First-principles data

compound  space group  case  functional  remark  result
In₂Sc₂YN₅  Immm  nitrogen-site silicon (SiN) (next to 2 In and 4 Sc), 10% Si doping  DFT-PBE  -  a-axis length 3.363 Å; lattice constant b 4.849 Å; lattice parameter c 16.98 Å; doped-site bond distance d_avg, averaged over the 6 nearest neighbours 2.609 Å; change in cell volume per atom 8.200 %
GaAl3SbAs3  Amm2  -  r2SCAN+D3(BJ)  doubtful: it includes the strain energy of another functional's geometry  energy relative to the composition-weighted average of GaAl₃As₄ and GaAl₃Sb₄ in their Amm2 forms 44.23 meV/atom